We ran rev-vdW-DF2 on Bi1 Br2 Cd1 Cl4 In1 (No. 5) (remark: doubtful: it includes the strain energy of another functional's geometry) and found that its energy of mixing ΔE_mix (reference states: InCdBiCl6 and InCdBiBr6, both in space group P312) is -0.109 meV per atom.